DFT results

Calculations on Lu2O2(O2) (C2/m) with r²SCAN yield a bulk modulus B of 174 GPa. Calculations on WNi4 (I4/m) with r²SCAN yield a bulk modulus B of 263 GPa. With r2SCAN+rVV10, we obtain for AgCuSnTe3 (P21/m) a bulk modulus B of 41 GPa. Calculations on In2Te3 (Imm2) with r2SCAN+rVV10 yield a bulk modulus B of 25 GPa.